r²SCAN run on CsPdO6Cl (P312) finished: ρ = 4.429 g/cc, average distance from each atom to its closest neighbor = 1.866 Å, a = 4.883 Å, c-axis lattice parameter = 6.731 Å, mean bond length between the Cl site and its 6 nearest neighbours = 1.688 Å
GGA-PBEsol run on GePbSn2 (I-42d), uniaxially strained by -0.75% along [001] finished: V/N = 32.7 Å³/atom
rVV10 run on TiSHCl (R3m), -1.6% biaxial strain in the (0001) plane finished: hole eff. mass (directional harmonic avg.) = 1.098 m0, strain energy = 5.536 meV/atom, average in-plane stress (σxx + σyy)/2 (tensile > 0) = -3.801 GPa
GGA-PBEsol run on HgInSb (C2/m) finished: V/N = 25.8 Å³/atom